DFT results

| formula | space group | case | method | remark | result |
|---|---|---|---|---|---|
| SiO2(101) (α-cristobalite, 4.9 F/nm²) | - | etch step (*O)2SiF2 + CH3F(g) → (*O)SiF3 + *OCH3 (CH3F breaking the Si-O back bond; once the site has reacted with 1 HF), 1.63 nm² cell | transition-state theory on RPBE//r2SCAN+rVV10 | r2SCAN+rVV10 missed its lab check on barriers | decadic logarithm of the barrier-crossing frequency per vacant site in s⁻¹ from the gas at 1 Torr and 25 °C -48.2; decadic logarithm of the barrier-crossing frequency per vacant site in s⁻¹ from the gas at 1 Torr and 250 °C -26.7; decadic logarithm of the barrier-crossing frequency per vacant site in s⁻¹ from the gas at 1 Torr and 600 °C -15.0 |
| bare monoclinic ZrO2(-111) | - | ordered monolayer of the amine C12H27N (R-NH2 → RNH2*, R = dodecyl) | rev-vdW-DF2 | this kind of calculation missed its lab check | packing density with the lower energy per molecule (2.25 vs. 4.51) 2.25 molecules/nm² |
| bare monoclinic HfO2(-111) | - | one impact of a neutral 25 eV Cl atom, incident along the normal, aimed at a point 0.1 Å from the highest Hf atom, on a line that passes 1.69 Å from O at the top and 0.10 Å from Hf 0.9 Å below the top, slab at 0 K, at the moment of the greatest force on the projectile | PBEsol on r2SCAN geometries | not checked against measurements; one trajectory, not a mean | potential energy relative to the slab at rest and the projectile at infinity 19.74 eV |
| the gas-phase dissociative electron attachment e⁻ + Mo(iPr)F5 → MoF5 + iPr⁻ | - | - | r2SCAN-D4//ωB97X-D3(BJ) | not checked against measurements | thermochemical reaction threshold ΔE(0 K) 1.63 eV |
| the product complex of the gas-phase silylation TaCl5 + Si2Cl6 → Ta(SiCl3)Cl4 + SiCl4 | - | singlet | r2SCAN-D4//ωB97X-D3(BJ) | not checked against measurements | H_rel (298 K, separated reactants as zero) 25.7 kJ mol⁻¹ |
| ZnO | - | point defect C_O, charge +1, spin 3/2, about C3v symmetry, nucleus: Zn with 3 O at 1.93 to 1.94 Å and 1 C at 2.14 Å, 2.14 Å from the atom with the most spin, mean of 3 alike | r2SCAN on HSE06 geometries | this charge is never the stable one; the isotropic part lacks core polarization | a_iso(⁶⁷Zn) -2.60 MHz; axial hyperfine parameter b(⁶⁷Zn) (where A∥ = a + 2b) 4.43 MHz |
| a-InGaZnO4 (low density, 5.53 g/cc) | - | Zn atom (bonded to 5 O at 1.92 to 2.41 Å), defect-free, quenched sample 2 | r²SCAN | such values missed their lab check; a learned potential made the glass | ⁶⁷Zn quadrupolar coupling constant C_Q -17.8 MHz; EFG asymmetry parameter η 0.65 |
| amorphous indium gallium oxide (In:Ga = 3:1 in atomic ratio) with interstitial hydrogen | - | 180-atom sample no. 1, Fermi level at the conduction band minimum, against ½H2 | r²SCAN | a learned potential made the glass; not checked against measurements | formation energy at the most stable site in charge state +1 -1.55 eV; energy of formation at the most favourable site (charge -1, only the hydride included at -1) 1.04 eV |
| amorphous Al2O3 with 7.2 OH per nm² | - | bis(cyclopentadienyl)dimethylhafnium adsorbed, 1.11 nm² cell, gas at 10 Pa | transition-state theory on optB88-vdW//r2SCAN+rVV10 | not checked against measurements; includes a surface proton's move; one patch of a glass that a learned potential made; the slab has a lower form | log10(θ) at adsorption-desorption equilibrium for the intact molecule, 250 °C, reactions ignored -6.4 |
| single Mo adatom at a close-packed step of fcc Co(100) | - | - | RPBE | the same calculation in r2SCAN+rVV10 missed its lab check on barriers; the adatom is metastable, as it's lower once it enters or rearranges the surface | Ed on the upper terrace (hop mechanism) 0.720 eV; ledge diffusion barrier, hopping at the foot of the step 0.271 eV; activation energy for hopping down over the step edge, starting at the upper edge 1.112 eV; Ehrlich–Schwoebel barrier for hopping (step-descent saddle energy minus terrace saddle energy) 0.524 eV; push-out barrier for step descent, from the upper edge 0.532 eV; Ehrlich–Schwoebel barrier for exchange (step-descent saddle energy minus terrace saddle energy) -0.055 eV |
| amorphous In2O3 (a-In2O3) | - | In atom (bonded to 6 O; 3.93 Å from the defect) at interstitial H (charge +1; as a hydroxyl; nearest metals In at 2.5 Å, In at 2.5 Å, In at 2.6 Å, In at 2.7 Å and In at 2.8 Å) | r²SCAN | such values missed their lab check, which had only other elements; a learned potential made the glass | nuclear quadrupole interaction constant C_Q(¹¹⁵In) -215 MHz; EFG asymmetry parameter η 0.78 |
| CH2NH* dissociation into CH2* and NH* on the Al/Co-terminated CoAl(110) surface | - | - | harmonic transition-state theory on RPBE//rev-vdW-DF2 | - | log₁₀ of the forward rate constant kf (s⁻¹) at 200 °C 1.8; log₁₀ of the forward rate constant kf (s⁻¹) at 300 °C 3.8; log₁₀ of the forward rate constant kf (s⁻¹) at 400 °C 5.2; base-10 logarithm of the per-site reverse rate constant in s⁻¹ at 300 °C and unit coverages 1.5; log10 of the reactive sticking probability at 300 °C -4.7 |
| gas-phase reaction AlH2(NiPr2) → AlH2 + NiPr2 | - | - | PBE0-D3(BJ) | not checked against measurements | bond dissociation enthalpy at 298 K 369.2 kJ mol⁻¹; ΔS(298 K, 1 bar) for the reaction 180 J/(mol K) |
| layered hexagonal Al0.67Sc0.33N doped with 8.33 cat% La, held flat | - | stress-free, one quasi-random Al28Sc16La4N48 cell | r2SCAN+rVV10 | - | effective number of nearest neighbors of Al 4.3; mean bond distance of Al to its bonded neighbours 1.977 Å; effective number of nearest neighbors of Sc 4.7; mean bond distance of Sc to its bonded neighbours 2.128 Å; effective number of nearest neighbors of La 4.8; mean bond distance of La to its bonded neighbours 2.355 Å |
| AlNi | Pm-3m, no. 221 | surface step with line direction [001] on the (110) plane, unreconstructed, one layer high, from the vicinal (210) surface with terraces 6.1 Å wide, second lowest-energy edge termination in PBEsol at midway chemical potentials, whose least coordinated atom is Ni with 8 neighbours, with 0.5 fewer Al atoms per period than the crystal and its terraces would have | r2SCAN+rVV10 on rescaled PBEsol geometries | such dipoles came out smaller than the few measured ones | step-induced dipole moment μ per edge repeat (μ > 0 lowers the work function) 0.124 D |
| ZnTe | F-43m, no. 216 | CTB on (111), a rotation twin, under 2% tensile biaxial strain in the plane, repeated every 35 Å | r²SCAN | not checked against measurements; a shift away from the gap comes only from the repetition | calculated narrowing of the energy gap Eg -0.013 eV; valence-band offset relative to the perfect crystal (positive when the edge is higher) -0.006 eV; CBM shift relative to the perfect crystal 0.007 eV |
| single Ag adatom at a close-packed step of W(110) | - | - | transition-state theory on PBEsol with r2SCAN+rVV10's prefactor | the same calculation in r2SCAN+rVV10 missed its lab check on barriers | rate constant k(25 °C) per path for terrace hops 3.3e+08 s⁻¹; rate constant k(100 °C) per path for terrace hops 1.6e+09 s⁻¹; rate constant k(250 °C) per path for terrace hops 1e+10 s⁻¹; rate constant k(400 °C) per path for terrace hops 2.7e+10 s⁻¹ |
| α-AlF3(01-12), five-coordinated site | - | reaction Al* + 3 F* + 3 HI(g) → Al vacancy + AlI3(g) + 3 HF(g) at a top Al atom (originally bonded to 5 F), 1.92 nm² cell | HSE06-D3(BJ)//r2SCAN+rVV10 | r2SCAN+rVV10 missed its lab check on which materials etch | overall reaction energy per removed atom 5.79 eV |
| gas-phase dissociative electron attachment e⁻ + tmeda → (CH3)2NCH2CH2N(CH2)CH3 + H⁻ | - | parent molecule: tetramethylethylenediamine | B2GP-PLYP-D3(BJ)//ωB97X-D3(BJ) | not checked against measurements | thermochemical reaction threshold ΔE(0 K) 3.27 eV |
| A-La2O3 | - | point defect Mn_La, net spin 4 μB at charge 0 and 5 μB at charge -1 | HISS | a lower electronic state was found; such values missed their lab check | vertical emission energy for radiative capture of an electron by the defect in charge state 0 0.59 eV; vertical photoionization energy for electron emission from charge state -1 5.36 eV |
| β-Si3N4 | - | nearest-neighbor P_Si–B_Si pair, charge -1, spin 1/2, about C1 symmetry, nucleus: Si with 4 N at 1.73 to 1.74 Å, 4.89 Å from the atom with the most spin | PBEsol on HSE06 geometries | this charge is never the stable one | local spin population from Voronoi analysis 0.011 electrons |
| a-In–Ga–Zn–O with cation ratio In:Ga:Zn = 1:1:2 | - | O vacancy (charge +1; the missing O was bonded to 1 In and 2 Zn; nearest metals Zn at 1.7 Å, Zn at 2.2 Å, In at 2.2 Å, Zn at 2.8 Å and In at 3.2 Å) | LAK on r2SCAN geometries | not checked against measurements; a learned potential made the glass; it may ionize in a larger cell; this form is never the stable one in HSE06 | RMS field spread σB of the whole In, Ga and H EPR hyperfine pattern about its center of gravity 63.5 mT; standard deviation of the full EPR spectrum due to In, Ga and H hyperfine splittings excluding the largest-contributing nucleus 18.3 mT; fractional spin participation ratio in a supercell of approximately 160 atoms 0.089 |
| wurtzite AlN co-doped with Zn (8.33% of cation sites) and Si (8.33% of cation sites) | - | (0001) film at +3% biaxial strain, one quasi-random Al40Zn4Si4N48 cell | r2SCAN+rVV10 | this method missed its lab check | optical dielectric constant normal to the c-axis 4.43; ion-clamped dielectric constant parallel to c 4.57 |
| Pd adatom on free-standing 1H-MoSe2 monolayer with a MoSe_3 vacancy cut from the upper face, one Mo removed with three of its Se neighbours | - | at the transition state for passing through | r2SCAN+rVV10 | - | height relative to the layer mid-plane (negative below) -1.32 Å; q_Bader(Pd) -0.04 e; Hirshfeld atomic spin moment, Pd 0.05 Bohr magnetons; N↑ − N↓ 0 Bohr magnetons; shortest palladium–selenium distance 2.39 Å; shortest palladium–molybdenum distance 2.68 Å |
| reaction 2 IrCp(CO)2(g) + 11 AlH3(N(CH3)3)(g) → Ir2Al9(s) + 2 AlCp(g) + 11 N(CH3)3(g) + 4 CO(g) + 33/2 H2(g) | - | - | ωB97M-V with measured sublimation enthalpies and rev-vdW-DF2's formation energy of the solid | this method missed its lab check | change in enthalpy on reaction, ΔH, at 298 K -1.21 eV |
| gas-phase dissociative electron attachment e⁻ + AlCl3(NHMe2) → AlCl2(NHMe2) + Cl⁻ | - | - | PBE0-D3(BJ)//ωB97X-D3(BJ) | not checked against measurements | thermochemical reaction threshold ΔE(0 K) 1.74 eV |
| wurtzite Al0.75Sc0.25N with Ti on 12.5% of the cation sites and compensating vacancies on 4.17% of the cation sites | - | stress-free, one quasi-random Al28Sc12Ti6N48 cell, single domain | LDA | not checked against measurements; functionals disagree widely | e33 5.47 C/m2 |
| SiICH3 on the (111) surface of copper | - | - | RPBE//rev-vdW-DF2 | the same calculation in rev-vdW-DF2 missed its lab check; some starts fell apart, so it may be short-lived | energy of formation from CH4(g), SiH4(g), HI(g) and H2(g) 1.64 eV |
| diamond cubic Si | Fd-3m | C on Si's site next to interstitial C, in its lowest form at each charge | HSE | - | change in charged-state formation energy at EF = VBM, q = -1, hydrostatic ΔV/V = -1.5% -84 meV; change in charged-state formation energy at EF = VBM, q = -1, hydrostatic ΔV/V = +1.5% 80 meV; formation energy at -1% strain under [110] uniaxial stress relative to the unstrained crystal, charge state -1, energetically most favourable orientation, Fermi level at the valence band maximum -206 meV; formation energy at +1% strain under [110] uniaxial stress relative to the unstrained crystal, charge state -1, energetically most favourable orientation, Fermi level at the valence band maximum -75 meV |
| wz-Al0.67Sc0.33N with a cation-site Y concentration of 16.7% | - | (0001) film at +3% biaxial strain, one quasi-random Al24Sc16Y8N48 cell | r2SCAN+rVV10 | not checked against measurements; functionals disagree widely | clamped static relative permittivity perpendicular to the c axis 11.32; εzz (static, z ∥ c) at constant strain 20.76 |
| otherwise bare Si(001)-2×1 with one Ge atom in the nearest like top site that isn't bonded to the site | - | reaction PH2* → PH* + H* (decomposition of an adsorbed fragment; the group's H moves to a surface Si atom that is two bonds from its site, and its P atom bonds to a surface Ge atom that is two bonds from its site) at the two atoms of one dimer (Si-PH2 and Si-H), 2.36 nm² cell | r2SCAN+rVV10 | a bare dimer is flat rather than buckled in some state; its electronic state is in doubt | zero-point energy correction to the reaction energy 0.00 eV |
| Al-terminated TiAl(110) surface (γ phase) exposed in turn to Ti(C6H6)2, AlI3 and H2 during thermal ALD of TiAl | - | doses: 10 Pa for 2 s then 100 Pa for 10 s then 100 Pa for 10 s, with 5 s purges | a mean-field microkinetic model on RPBE//rev-vdW-DF2 (worse than guessing on published processes) | this model missed its lab check; the model has no sink for the precursor's carbon, so any that stays limits growth; saturation is unsure, as dense layers rebuild the surface; no growth of TiAl; that may be false, as this functional puts deposition too far uphill | net GPC (Al, 100 °C) 0.00 atoms/nm²; net GPC (Ti, 100 °C) 0.00 atoms/nm²; net GPC (Al, 200 °C) -0.026 atoms/nm²; net GPC (Ti, 200 °C) -0.027 atoms/nm² |